Calculated properties

When Mg5Ag4Zn (P4/mmm) is calculated with PET-OMat-S (machine-learned potential), the c44 is 47.05 GPa, the polycrystalline Poisson's ratio ν (Hill average) is 0.304, the longitudinal sound speed in the polycrystalline material is 4.137 km s⁻¹, the isotropic aggregate V_S is 2.194 km s⁻¹ and the elastic Debye temperature θ_D is 276.5 K.
When Cs2GeF2Cl4 (I4/mmm) is calculated with PET-MAD-S 1.6 (machine-learned potential), the c44 is 6.34 GPa, the polycrystalline Poisson's ratio ν (Hill average) is 0.279, the longitudinal sound speed in the polycrystalline material is 2.473 km s⁻¹, the isotropic aggregate V_S is 1.370 km s⁻¹ and the elastic Debye temperature θ_D is 149.2 K.
When Sc5SbTe4 (#87) is calculated with PET-OMat-S (machine-learned potential), the c44 is 13.98 GPa, the polycrystalline Poisson's ratio ν (Hill average) is 0.315, the longitudinal sound speed in the polycrystalline material is 4.156 km s⁻¹, the isotropic aggregate V_S is 2.162 km s⁻¹ and the elastic Debye temperature θ_D is 244.1 K.
We ran MACE-MPA-0 (machine-learned potential) on Ru2BaO6 (#162) and found that its c44 is 22.51 GPa and its polycrystalline Poisson's ratio ν (Hill average) is 0.351.